{"formula": "SiH3/Ru(0001)", "case": "1.02 nm² cell", "xc": "optB88-vdW//rev-vdW-DF2", "mean energy of formation per adsorbate from SiH4(g) and H2(g) at 1.0 per nm² [eV]": -2.37, "mean energy of formation per adsorbate from SiH4(g) and H2(g) at 5.9 per nm² [eV]": -2.09, "mean energy of formation per adsorbate from SiH4(g) and H2(g) at 6.9 per nm² [eV]": -1.85}